DFT results

Within r²SCAN on HSE06 geometries, a Zr interstitial in baddeleyite (zirconia) (charge +1, spin 1/2, about C1 symmetry, nucleus: Zr with 7 O at 2.13 to 2.44 Å and 2 Zr at 2.57 to 2.76 Å, part of the defect and with the most spin) (remark: hardly checked against measurements for such a metal; the orbital term is left out, and may be large; the isotropic part lacks core polarization; in a test radical the isotropic part was over 25% off the all-electron value) is found to have an anisotropic component (A∥ − A_iso)/2 of the ⁹¹Zr hyperfine tensor of -16.9 MHz.